Formula, System, Theory, Remark, Surface stress along the cell's 5.27 Å edge (positive if tensile) [N/m], Surface stress perpendicular to the cell's 5.27 Å edge (positive if tensile) [N/m], Magnitude of the shear surface stress along the cell's 5.27 Å edge [N/m]
free-standing (110) slab of monoclinic (P21/c) Hf₀.₅Zr₀.₅O₂ with 8 cation layers, "clean surfaces, Hf and Zr occupying alternate lattice planes", r²SCAN+rVV10, not checked against measurements, -2.57, 1.60, 0.22